According to SCAN, cubic CoMn2Sn (space group No. 216) (-2% biaxial strain in the (111) plane) (remark: doubtful: the run may have ended in a false, metastable or unconverged electronic or spin state) has a spin polarisation near the Fermi level of -20.42 % and a largest spin moment on one atom of 3.783 μB.